Q: What does mBEEF give for La3GaO (space group Pm-3m) (on the lattice of La3AlO)?
A: The density of states within about 0.2 eV of the Fermi energy is 0.627 states/eV per atom.

Task: estimate the BEEF-vdW result for In2Ga2N3As (space group Pmm2).
Answer: density of states within about 0.2 eV of the Fermi energy 0.120 states/eV per atom